Calculated properties

1. HfTa5Mo4 (P4/mmm): r²SCAN lightness in the CIE L*a*b* color space 78, a* (CIELAB colour) 0.00, colour coordinate b* 2, CIE 1976 a,b chroma 2
2. Y2TaPt3Si4 (P-4m2): r²SCAN lightness in the CIE L*a*b* color space 76, a* (CIELAB colour) 2, colour coordinate b* 4, CIE 1976 a,b chroma 5
3. Sc2Pt4InAl (P-3m1): r²SCAN lightness in the CIE L*a*b* color space 72, a* (CIELAB colour) 6, colour coordinate b* -3, CIE 1976 a,b chroma 7
4. BaRhGa3 (Imma): r²SCAN lightness in the CIE L*a*b* color space 79, a* (CIELAB colour) -1, colour coordinate b* 1, CIE 1976 a,b chroma 1